Calculations on interstitial O in α-quartz SiO2 (space group P3221) (charge -1, spin 1/2, about C1 symmetry) with PBEsol on HSE06 geometries yield a total oxygen spin population of 1.01 electrons and a total silicon spin population of -0.01 electrons.